{"formula": "single interstitial Rh atom in a-MgSiO3", "case": "EF at midgap", "xc": "PBEsol on r2SCAN geometries", "remark": "not checked against measurements; a learned potential made the glass; this method may prefer other sites", "preferred charge state [e]": 1}
{"formula": "Ta", "sg": "Im-3m, #229", "case": "randomly placed Zr atoms on Ta sites, concentration of 12.0 per 100 host sites, no thermal vibrations, isotropic average", "xc": "PBEsol + Kubo-Greenwood", "remark": "spin-orbit coupling, which is left out, would probably raise it", "residual resistivity ρ0 [μΩ-cm]": 10.5, "residual resistivity per unit defect concentration [μΩ cm per % of sites]": 0.88}
{"formula": "gaseous HfH(NMe2)", "case": "name: (dimethylamido)hydridohafnium", "xc": "G0W0@ωB97X-D3(BJ)//ωB97X-D3(BJ)", "remark": "not checked against measurements; the spin-orbit correction may lower a closed shell slightly too much", "binding energy of occupied level 1, counted from the highest, with levels of like energy grouped [eV]": 6.3, "binding energy of occupied level 2, counted from the highest, with levels of like energy grouped [eV]": 9.1, "binding energy of occupied level 3, counted from the highest, with levels of like energy grouped [eV]": 10.3, "binding energy of occupied level 4, counted from the highest, with levels of like energy grouped [eV]": 11.9, "binding energy of occupied level 5, counted from the highest, with levels of like energy grouped [eV]": 13.6, "binding energy of occupied level 6, counted from the highest, with levels of like energy grouped [eV]": 14.3}
{"formula": "cubic BN", "case": "diffusion of interstitial Ni, path: the lowest for long-range travel, charge +2", "xc": "HSE06", "remark": "a rival form or path lies close; not checked against measurements", "migration volume (positive if pressure raises the barrier) [Å3]": 1.6, "biaxial strain sensitivity of the activation energy for migration, (001) plane, tension positive, signed minimum over orientations [meV/%]": -125, "rate of change of the diffusion barrier with equibiaxial tensile strain in the (001) plane, highest value over orientations [meV/%]": -33, "lowest (signed) strain coefficient of the migration energy among orientations, under uniaxial tension along [110] [meV/%]": -164, "highest change in migration barrier per unit tensile strain over all orientations, uniaxial stress along [110] [meV/%]": 137}
{"formula": "H3PO4-facilitated rupture of the Si–N linkage Si(OH)2-NH by H2O in a cyclic Si(OH)2NH(SiH2NH) cluster model of silicon nitride under aqueous conditions", "case": "3 additional explicit H₂O, etchant at 1 mol L⁻¹, associative reaction path", "xc": "ωB97M-V/SMD//B3LYP-D4", "remark": "this method missed its lab check; ωB97M-V's Si-N barriers are far below those from measured etch rates", "continuum solvation contribution to ΔG‡ at 25 °C [kJ/mol]": -108.3}
{"formula": "Ru(C6H6) adsorbed on CsCl-type RuSi(110), Ru/Si termination, Si precoverage 14.4 nm⁻²", "case": "0.97 nm² of surface per periodic cell", "xc": "rev-vdW-DF2", "remark": "the surface itself rearranges", "shortest Ru-Si distance (adsorbate Ru, surface Si) [Å]": 2.31, "d_max(Ru-C) within the adsorbate [Å]": 2.29, "carbon–carbon bond length in the adsorbate [Å]": 1.42}
{"formula": "fluorinated anatase TiO2(101), with 5.2 terminal F and 5.2 bridging F per nm², after adsorbing 0.9 HF per nm²", "case": "reaction HF(g) → HF(surface, split or whole), 1.16 nm² cell", "xc": "HSE06//r2SCAN+rVV10", "remark": "not checked against measurements", "mean energy of reaction for building up this coverage from zero [eV]": -0.06}
{"formula": "amorphous SiBCN with 8 at.% H (Si28B24N54C8H10 model)", "case": "reaction B-N + HBr → B-Br + H-N of one molecule with one B-N bond, single site chosen for a low-energy product: bond length 1.47 Å, B under attack bound to 3 N, departing N bound to 3 B with angles of 96° and 118° to that bond", "xc": "PBE0-D3(BJ) on r2SCAN+rVV10 geometries", "remark": "the glass is a bond-switching model; this glass's gap and easiest reactions may be those of defects; the attacked bond doesn't fully break", "theoretical Eg(Γ) at the transition state [eV]": 4.08, "theoretical Γ-point band gap of the product supercell [eV]": 4.08}
{"formula": "GaN(0001) surface with OH on three out of every four top Ga atoms and H2O on the fourth", "case": "reaction O-H* + WF6 → O-WF5* + HF (first ligand exchange), cell cross-section 1.05 nm² parallel to the surface", "xc": "rev-vdW-DF2//r2SCAN+rVV10", "remark": "r2SCAN+rVV10 missed its lab check on barriers; a higher saddle may lie on the way; other bonds change too; the polar slab has an unscreened field", "forward reaction barrier from the adsorbed state [eV]": 1.05, "apparent activation energy (TS relative to the separated reactants) [eV]": -0.29, "reverse barrier height with respect to an intermediate [eV]": 1.08, "ΔE‡_overall, largest rise from any state to a subsequent one, desorption step included [eV]": 1.05}
{"formula": "amorphous ternary oxide containing indium and zinc in a mole ratio of 1 to 2", "case": "O atom (bonded to 2 In and 2 Zn; 3.66 Å from the defect) at an O vacancy (charge +2; the missing O was bonded to 2 In and 2 Zn; nearest metals Zn at 1.9 Å, In at 1.9 Å, Zn at 2.0 Å, In at 2.5 Å and Zn at 3.0 Å)", "xc": "LAK on r2SCAN geometries", "remark": "such values missed their lab check; a learned potential made the glass", "¹⁷O NMR quadrupolar coupling parameter C_Q [MHz]": 1.25}
{"formula": "monoclinic ZrO2", "sg": "P2_1/c, #14", "case": "complex of F replacing O and Mg replacing Zr (FO–MgZr), charge 0, spin 1/2, on the O site with 3 Zr at a mean 2.09 Å, about C1 symmetry, nucleus: O with 1 Mg at 2.18 Å and 2 Zr at 2.20 to 2.25 Å, with the most spin", "xc": "HSE06", "remark": "this charge is never the stable one", "a_iso(¹⁷O) [MHz]": -43.4, "¹⁷O anisotropic HFCC A_aniso (A∥ = A_iso + 2A_aniso) [MHz]": -128, "¹⁷O quadrupolar coupling constant CQ [MHz]": -15.2, "asymmetry parameter of the electric-field-gradient (EFG) tensor": 0.08, "atomic spin population (Voronoi partitioning) [electrons]": 0.878, "s contribution to the site's PAW-sphere spin magnetisation [electrons]": 0.012}
{"formula": "α-Ga2O3", "case": "Cr replacing Ga (CrGa), uncharged, 3 unpaired e⁻", "xc": "r²SCAN", "nearest-neighbor Cr–O distance (3 O atoms) [Å]": 1.97, "longitudinal force constant ΦL(Cr–O) for the 3 O atoms nearest to Cr [eV/Å²]": 6.3, "Cr–O distance (4th to 6th nearest O atoms) [Å]": 2.02, "bond-stretching force constant k between Cr and its 4th through 6th closest O atoms [eV/Å²]": 4.7}
{"formula": "CoSi", "sg": "P213", "case": "free-standing 0.76 nm thick (111) film, 12 atomic layers, unlike faces with the top one Co-terminated and cut 0.71 Å above the next Si layer, with 3 F atoms/nm² adsorbed in an ordered layer on the top face, 300 K, current along [10-1]", "xc": "RPBE on rescaled r2SCAN geometries", "remark": "not checked against measurements; functionals differ widely on its moments", "ballistic electrical conductance per unit width with a rigid -0.2 eV shift of the Fermi level [G₀/nm]": 1.65, "ballistic electrical conductance per unit width with a rigid -0.1 eV shift of the Fermi level [G₀/nm]": 1.77, "ballistic electrical conductance per unit width with a rigid +0.1 eV shift of the Fermi level [G₀/nm]": 3.38, "ballistic electrical conductance per unit width with a rigid +0.2 eV shift of the Fermi level [G₀/nm]": 2.50}
{"formula": "SiHMe3 adsorbed on hydroxylated bixbyite Y2O3(111), with 3.1 bridging OH per nm²", "case": "coverage 0.52 per nm², intact", "xc": "ωB97M-V//r2SCAN+rVV10", "remark": "not checked against measurements; at best metastable, as a reacted form is lower in r2SCAN+rVV10", "ΔE_ads (negative means binding) [eV]": -0.67}
{"formula": "amorphous In-Ga oxide (In:Ga = 1:2)", "case": "O atom (bonded to 1 In and 2 Ga; 2.95 Å from the defect) (the higher in coupling of 2 such) at an O vacancy holding one H (charge +1; as H on metal; the missing O was bonded to 2 In and 1 Ga; nearest metals Ga at 1.9 Å, In at 2.7 Å, Ga at 3.0 Å, Ga at 3.2 Å and In at 3.2 Å)", "xc": "r²SCAN", "remark": "such values missed their lab check; a learned potential made the glass", "¹⁷O NMR quadrupolar coupling parameter C_Q [MHz]": 5.69, "EFG tensor asymmetry": 0.15}
{"formula": "a-InGaZnO (In:Ga:Zn = 2:3:1)", "case": "O atom (bonded to 1 In and 2 Ga; 3.70 Å from the defect) at an O vacancy (charge 0; the missing O was bonded to 2 In and 1 Ga; nearest metals Ga at 1.5 Å, In at 2.4 Å, In at 2.5 Å, Zn at 2.9 Å and Ga at 2.9 Å)", "xc": "r²SCAN", "remark": "not checked against measurements; a learned potential made the glass; with the core hole its sign may differ", "initial-state ΔBE(O 1s) vs. the O mean in the defect-free film [eV]": -0.30, "O 1s binding energy shift in the initial-state approximation, relative to the same atom without the defect [eV]": 0.06}
{"formula": "orthorhombic antipolar ZrO2 (space group No. 61, Pbca) containing calcium on 6.25% and molybdenum on 6.25% of its cation sites", "case": "stress-free, Zr28Ca2Mo2O64 SQS supercell, one configuration", "xc": "PBEsol", "remark": "not checked against measurements", "shortest lattice parameter of the pseudocubic cell [Å]": 5.028, "bpc (apc ≤ bpc ≤ cpc) [Å]": 5.082, "largest of the three pseudocubic cell lengths [Å]": 5.243}
{"formula": "single interstitial Hf atom in a-TaB2", "case": "largest-void insertion with ionic relaxation, mean of the per-site values", "xc": "r²SCAN", "remark": "not checked against measurements; a learned potential made the glass; the glass settled further at some sites", "dissolution energy relative to bulk Hf [eV]": -0.45}
{"formula": "Ru(0001) (clean)", "case": "band of the antisymmetric deformation of CH3 bonded to two Ru (mixed with the umbrella of CH3 bonded to two Ru; the higher in wavenumber of 2 such; one mode per cell) at the reacting site after the step AlMe3 → AlMe2* + Me*, cell covering 1.0 square nanometres", "xc": "rev-vdW-DF2", "remark": "such values missed their lab check in r2SCAN+rVV10; the product may have lower forms", "harmonic wavenumber [cm^-1]": 1457}
{"formula": "amorphous ternary oxide containing indium and zinc in a mole ratio of 2 to 1", "case": "O atom (bonded to 3 In and 1 Zn at 2.10 to 2.27 Å), quenched, defect-free, sample ID 5", "xc": "HSE06 on r2SCAN geometries", "remark": "such values missed their lab check; a learned potential made the glass", "¹⁷O NMR quadrupolar coupling parameter C_Q [MHz]": 2.82}
{"formula": "grain boundary diffusion of Cl along the Σ5 (210)[001] symmetric tilt grain boundary in fcc Cu", "xc": "r²SCAN", "remark": "this method missed its lab check", "substitutional chlorine energy relative to the most stable chlorine state there [eV]": 0.17, "excess energy of the Cl_Cu–V_Cu defect complex over the most favorable Cl state there [eV]": 0.00, "energy difference between the Cl interstitial or interstitialcy and the most stable state of Cl there [eV]": 0.30}
{"formula": "the reaction SiHCl3* → SiCl3* + H* on Si-terminated CoSi2(111) precovered with 3.4 acac per nm²", "case": "1.49 nm² cell, acac: acetylacetonate", "xc": "harmonic transition-state theory on RPBE//rev-vdW-DF2", "remark": "the layer has a lower arrangement that the search missed; counts from the reactant's rearranged layer; the barrier may be too low, as DFT didn't follow the whole path; a lower path may have been missed; may be too fast, as any rise to the separated fragments isn't counted", "log10 γ (reaction probability per gas-phase collision with the surface, no blocking by the layer, 300 °C)": -31.0}
{"formula": "SiO2(101) (α-cristobalite, single SiOH: 4.9 nm⁻²)", "case": "Zr atom (in a molecule with no bond to the surface; bonded to 4 N) of intact adsorbed Zr(NMe2)4, coverage 0.61 × 10¹⁴ cm⁻²", "xc": "r2SCAN on r2SCAN+rVV10 geometries", "remark": "at best metastable, as a reacted form is lower", "Q_Bader of Zr (ground state) [e]": 2.33, "final-state Bader charge of Zr, including the core-hole charge [e]": 2.22, "screening electrons gained by the adsorbate with the core hole (Bader count, which overstates charge transfer)": 0.08}
{"formula": "AlAs", "sg": "F-43m, #216", "case": "shear plane (111), shear direction [11-2], isotropic tension held at 2 GPa, remaining stresses relaxed, with the hydrostatically expanded crystal as the stress and strain reference", "xc": "RPBE", "remark": "not checked against measurements; another distortion may set in much earlier", "ideal shear strength (first maximum of the true stress) [GPa]": 6.00, "γ_eng at τ_peak [%]": 38.5}